{"compound": "gaseous LaBr", "method": "ωB97M-V//PBE0-D3(BJ)", "remark": "spin-contaminated; a ground state's spin is unsure", "ground-state spin multiplicity": 1}
{"compound": "gaseous MoCl4(NCMe)2", "system": "name: bis(acetonitrile)tetrachloromolybdenum", "method": "ωB97M-V//ωB97X-D3(BJ)", "ground-state spin multiplicity": 3}
{"compound": "gaseous Rh(SiH3)", "system": "name: (silyl)rhodium", "method": "ωB97M-V//ωB97X-D3(BJ)", "ground-state spin multiplicity": 3}
{"compound": "gaseous Al(SiH3)", "system": "name: (silyl)aluminium", "method": "ωB97M-V//ωB97X-D3(BJ)", "ground-state spin multiplicity": 1}
{"compound": "gaseous GaMe(NMe3)", "system": "name: methyl(trimethylamine)gallium", "method": "ωB97M-V//ωB97X-D3(BJ)", "ground-state spin multiplicity": 1}
{"compound": "gaseous [CoCl2]2", "method": "ωB97M-V//PBE0-D3(BJ)", "remark": "spin-contaminated; a ground state's spin is unsure", "ground-state spin multiplicity": 1}
{"compound": "gaseous Co(MeCp)", "system": "name: (methylcyclopentadienyl)cobalt", "method": "ωB97M-V//ωB97X-D3(BJ)", "ground-state spin multiplicity": 3}
{"compound": "gaseous [V(SH)4]2", "method": "ωB97M-V//PBE0-D3(BJ)", "remark": "a ground state's spin is unsure", "ground-state spin multiplicity": 3}
{"compound": "gaseous Mo(N(CH3)2)3Cl", "method": "ωB97M-V//ωB97X-D3(BJ)", "ground-state spin multiplicity": 1}
{"compound": "gaseous Ti(OH)", "method": "ωB97M-V//PBE0-D3(BJ)", "remark": "a ground state's spin is unsure", "ground-state spin multiplicity": 4}
{"compound": "gaseous WO2Me⁻", "system": "anion of: methyldioxotungsten", "method": "ωB97M-V//ωB97X-D3(BJ)", "ground-state spin multiplicity": 1}
{"compound": "gaseous RuCl2(CO)", "system": "name: carbonyldichlororuthenium", "method": "ωB97M-V//ωB97X-D3(BJ)", "ground-state spin multiplicity": 3}
{"compound": "gaseous Ti(OMe)3⁺", "system": "cation of: trimethoxotitanium", "method": "ωB97M-V//ωB97X-D3(BJ)", "ground-state spin multiplicity": 1}
{"compound": "gaseous PtF3", "method": "ωB97M-V//PBE0-D3(BJ)", "ground-state spin multiplicity": 2}
{"compound": "gaseous Pd(acnac)2", "system": "acnac: 4-methylamino-3-penten-2-onato", "method": "ωB97M-V//PBE0-D3(BJ)", "ground-state spin multiplicity": 1}
{"compound": "gaseous HfCp(OH)⁻", "system": "anion of: (cyclopentadienyl)(hydroxo)hafnium", "method": "ωB97M-V//ωB97X-D3(BJ)", "ground-state spin multiplicity": 2}